With DFT-PBEsol, we obtain for tetragonal Pu2Pd2In(100) surface (P4/mbm) (t_film = 3.7 Å) (remark: not the ground state) a net magnetic moment of 2.33 μB/atom.